Computed values

Crystal; System; Functional; Minimum Mn–As interatomic distance in charge state 0 [Å]; Manganese displacement from the lattice site in the 0 charge state [Å]; Minimum Mn–As interatomic distance in charge state -1 [Å]; Manganese displacement from the lattice site in the -1 charge state [Å]
CuAu-I GaAlAs2; Mn-on-Al substitution (Mn(Al)), atomically ordered alloy; HSE06; 2.49; 0.01; 2.51; 0.01